Computed values

When one adsorbed S atom on an Al(110) substrate is calculated with r2SCAN+rVV10, the distance to the nearest Al atom (at its lowest site) is 2.23 Å, the height above the clean surface's outermost atom (at its lowest site) is 1.76 Å, the Bader charge (at its lowest site) is -1.52 e and the magnitude of its Hirshfeld spin moment (at its lowest site) is 0.00 μB.